Computed values

Crystal & Symmetry & Case & Functional & Remark & Result & expt. \\
\hline
GeSiC$_{3}$ & Imm2, No. 44 & - & LDA & doubtful: it includes the strain energy of another functional's geometry & energy of formation 0.5 eV per atom & - \\
Hg$_{3}$S$_{2}$F$_{2}$ & I2$_{1}$3, No. 199 & neutral interstitial F, 28-atom supercell & PBEsol & - & net spin moment of the cell 1 μB; largest spin moment on one atom 0.317 μB & - \\
Nb$_{2}$MoTe$_{6}$ & C2/m, No. 12 & - & r2SCAN+D3(BJ) & - & lattice constant a 17.54 Å; lattice constant b 3.635 Å; lattice constant c 8.066 Å; density 7.264 g/cm³; mean distance to the nearest neighbour 2.722 Å; β of the conventional cell 111.4 ° & - \\
Cs$_{2}$CuAuI$_{6}$ & I4/mmm, No. 139 & (1 0 0) face, film 8.1 angstroms in thickness & HSE06 & - & surface energy 0.1 J/m² & - \\
ordered In$_{0.625}$Ga$_{0.375}$Te$_{0.5}$Se$_{0.5}$ & P3m1, No. 156 & P substitutional on Se (site 2 of 4), 1 out of 12 & r2SCAN+D3(BJ)-ATM & doubtful: the moment doesn't fit the electron count, so bands are partly filled on this k-mesh & net spin moment of the cell 0.556 μB; largest spin moment on one atom 0.138 μB & - \\
ordered LaP$_{0.5}$As$_{0.5}$ & P4/mmm, No. 123 & (1 1 0) face, film 6.0 angstroms in thickness & r2SCAN & - & electron affinity 3.4 eV & - \\
Sr2Zn3Ga4Ge & P-4m2 & neutral Ge-on-Zn antisite (4-fold site), 30-atom cell, from the pure elements & PET-MAD-S 1.6 (machine-learned potential) & - & defect formation energy 0.1 eV & - \\
CaInCl$_{3}$ & Cmcm, No. 63 & Hg substitutional on In, 1 out of 6 & LDA & - & net spin moment of the cell 1 μB; largest spin moment on one atom 0.617 μB & - \\
AuIn$_{8}$Bi$_{2}$ & - & thin film exposing the (100) face, thickness ≈ 8 Å, indices referred to the ordered cell, Ag substituted for the outermost In & v2-sregTM & doubtful & density of states within about 0.2 eV of the Fermi level 0.489 states/eV per atom & - \\
TiNi$_{2}$Sn & Fm$\bar{3}$m, No. 225 & (1 1 0) face, film 6.4 angstroms in thickness & HSE06 & - & computed band gap 0.0 eV & bulk TiNi2Sn (Heusler, Fm-3m): band gap 0 eV (a metal, no gap) \\
Sr4Zn2SbP3 & Cm & - & AM05 & doubtful: it includes the strain energy of another functional's geometry & energy of mixing from Sr2ZnSb2 and Sr2ZnP2 in the Ibam structure 24.62 meV/atom & - \\
MgPd$_{2}$As & Pnma, No. 62 & (0 0 1) face, film 8.4 angstroms in thickness & HSE06 & - & work function 4.6 eV & - \\
Hf$_{3}$Ge$_{2}$ & P4/mbm, No. 127 & Be substitutional on Ge, 1 out of 12 & r2SCAN+SOC & - & density of states within about 0.4 eV of the Fermi level 0.638 states/eV per atom & - \\
MnPt3 & P63/mmc & (0001) surface, 6.7 Å film & CHGNet 0.3.0 (machine-learned potential) & - & surface energy 0.8 J/m² & - \\
Pd$_{3}$PtGe$_{2}$ & C2/c, No. 15 & Bi substitutional on Ge, 1 out of 8 & OFR2 & - & density of states within about 0.4 eV of the Fermi level 0.292 states/eV per atom & - \\
V$_{2}$Ru$_{3}$Ir$_{3}$ & P$\bar{6}$m2, No. 187 & - & rSCAN & - & density of states within about 0.4 eV of the Fermi level 1.020 states/eV per atom & - \\
CuGa2AsSe2 & Cmc21 & (100) surface, 11.9 Å film & PBEsol & - & computed band gap 0.5 eV & - \\
Sn$_{3}$O$_{4}$ & P2$_{1}$/c, No. 14 & As substitutional on O (site 1 of 2), 1 out of 16 & LDA & doubtful & net spin moment of the cell 0.001 μB; largest spin moment on one atom 0.000 μB & - \\
Au2SeSO8 & P-4 & - & SOGGA & - & computed band gap 0.0 eV & - \\
CaLa$_{3}$Pt$_{2}$ & Pmc2$_{1}$, No. 26 & (1 1 0) face, film 4.3 angstroms in thickness & PBEsol & - & mean distance to the nearest neighbour 2.804 Å; distance between the film's outermost nuclei 3.485 Å; shortest distance between two atoms 2.759 Å & - \\
Li2O & Fm-3m & Sn substituting for Li, 1 in 16 & r2SCAN+rVV10 & - & net spin moment of the cell 1 μB; largest spin moment on one atom 0.143 μB & - \\
V5B2Ge & Fmmm & Ga substituting for Ge, 1 in 4 & r2SCAN & - & lattice constant a 8.187 Å; lattice constant b 8.189 Å; lattice constant c 10.83 Å; mean distance from the doped site to its 10 nearest neighbours 2.538 Å; change in volume per atom 0.239 % & - \\
FeRh$_{4}$AuGa$_{2}$ & P4/mmm, No. 123 & - & WC & - & density of states within about 0.4 eV of the Fermi level 0.781 states/eV per atom; spin polarisation near the Fermi level 4.91 %; largest spin moment on one atom 3.075 μB & - \\
HfTa5Mn6 & Cmmm & - & PET-OMat-S (machine-learned potential) & - & shear modulus (Hill average) 96.63 GPa; Young's modulus (Hill average) 252.2 GPa; Poisson's ratio (Hill average) 0.305; longitudinal speed of sound in a polycrystal 5.064 km/s; transverse speed of sound in a polycrystal 2.681 km/s; elastic Debye temperature 365.5 K & - \\
SrYAuSe$_{3}$ & P2$_{1}$/m, No. 11 & - & HSE06 & - & computed smallest direct gap 1.185 eV & - \\
ZrTiCu & I4mm, No. 107 & (1 0 0) face, film 9.2 angstroms in thickness & r2SCAN & - & density of states within about 0.2 eV of the Fermi level 1.085 states/eV per atom & - \\
TiMo$_{4}$S$_{8}$Se$_{2}$ & - & Re substitutional on Mo (site 2 of 4) in a sheet, 1 out of 8 & LDA & doubtful & work function 5.7 eV & - \\
NaGaO$_{2}$ & Pna2$_{1}$, No. 33 & (0 1 0) face, film 7.2 angstroms in thickness & PBEsol & - & surface energy 1.1 J/m² & - \\
Ag2Zn2TeO6 & C2/m & (010) surface, 9.2 Å film & LDA & - & computed band gap 0.9 eV & - \\
ordered In$_{0.25}$Al$_{0.75}$As$_{0.75}$Sb$_{0.25}$ & Pm, No. 6 & neutral In monovacancy, 32-atom supercell & r2SCAN & - & mean outward shift of the defect site's first shell of neighbours -0.269 Å; largest shift of a host atom 0.397 Å & - \\
Ag2SnTe3 & Cmc21 & (110) surface, 20.2 Å film & HSE06 & - & surface energy 0.2 J/m² & - \\
YCuMo$_{2}$O$_{8}$ & P$\bar{1}$, No. 2 & - & r2SCAN & - & refractive index at 193 nm 1.713; extinction coefficient at 193 nm 0.876 & - \\